DFT results

Ga on the Zn site (Ga_{Zn}) in BeZn3S4 (P-43m) (on 1 of 12 sublattice sites) was studied in LMBJ, where its total spin moment m_s of the cell equals 1 μB and its largest atomic spin magnetic moment equals 0.353 μB.

Within DFT (PBEsol), Na on the Sr site (Na_{Sr}) in strontium yttrium oxide (Cmcm) (on 1 of 4 sublattice sites) is found to have a total spin moment m_s of the cell of 0.998 μB and a largest atomic spin magnetic moment of 0.111 μB.

Within r²SCAN+D3(BJ), a neutral Se-on-Al antisite (Se_{Al}) (site 1 of 2) in ZnAl2SeTe3 (P1) (35 atoms/cell) is found to have a total spin moment m_s of the cell of 1 μB and a largest atomic spin magnetic moment of 0.229 μB.

Ag on the Hg site (Ag_{Hg}) (next to 1 Se and 3 Te) in Cd4Hg2Se3Te3 (P3m1) (on 1 of 6 sublattice sites) was studied in r²SCAN+rVV10 (remark: doubtful: the moment doesn't fit the electron count, so bands are partly filled on this k-mesh), where its total spin moment m_s of the cell equals 0.556 μB and its largest atomic spin magnetic moment equals 0.073 μB.

Within DFT (PBEsol), a neutral Cl vacancy in Cs2NaYCl6 (Fm-3m) (30-atom cell) is found to have a total spin moment m_s of the cell of 1 μB and a largest atomic spin magnetic moment of 0.120 μB.

N substituting for O (site 3 of 4) in CuInW2O8 (P2) (1 in 16) was studied in DFT-LDA, where its total spin moment m_s of the cell equals 1 μB and its largest atomic spin magnetic moment equals 0.382 μB.

Sb on the Te site (Sb_{Te}) in a sheet of HfZrS2Te2 (Sb doping level: 12.5%) was studied in HSE06 hybrid DFT (remark: doubtful), where its total spin moment m_s of the cell equals 0.000 μB and its largest atomic spin magnetic moment equals 0.000 μB.

Within r²SCAN+D3(BJ)-ATM, N substituting for O (next to 1 Hf, 2 La and 1 Sr) in SrLa2HfO6 (R3) (1 in 18) is found to have a total spin moment m_s of the cell of 1 μB and a largest atomic spin magnetic moment of 0.723 μB.

A neutral Hf-site vacancy (V_{Hf}) (site 2 of 2) in HfSnO4 (Pmmm) (24 atoms/cell) was studied in DFT (PBEsol), where its total spin moment m_s of the cell equals 4 μB and its largest atomic spin magnetic moment equals 0.811 μB.

Ge substituting for O (site 3 of 4) in NbVO5 (Pnma) (1 in 20) was studied in mBEEF, where its total spin moment m_s of the cell equals 2 μB.

Within MGGAC, a neutral Zr-site vacancy (V_{Zr}) in CrTi2ZrN4 (I4/mmm) (32 atoms/cell) (remark: doubtful) is found to have a total spin moment m_s of the cell of 9.584 μB.

Fe on the Si site (Fe_{Si}) in magnesium metasilicate ilmenite (Fe doping level: 12.5%) was studied in DFT (PBEsol), where its total spin moment m_s of the cell equals 2 μB and its largest atomic spin magnetic moment equals 1.634 μB.

Mg on the In site (Mg_{In}) in Fr2AgInCl6 (Fm-3m) (on 1 of 4 sublattice sites) was studied in HSE06 hybrid DFT (remark: doubtful), where its total spin moment m_s of the cell equals 1 μB.

Within WC, Y substituting for Mg in wolframite-type MgWO4 (P2/c) (1 in 4) is found to have a total spin moment m_s of the cell of 1 μB and a largest atomic spin magnetic moment of 0.468 μB.

As on the S site (As_{S}) (site 2 of 3) in Mg2Cd3S3Se2 (Imm2) (on 1 of 9 sublattice sites) was studied in DFT-LDA, where its total spin moment m_s of the cell equals 0.999 μB and its largest atomic spin magnetic moment equals 0.601 μB.

Within DFT-LDA, P substituting for Mo in MoO3-II (P21/m) (25% P) is found to have a total spin moment m_s of the cell of 1 μB and a largest atomic spin magnetic moment of 0.290 μB.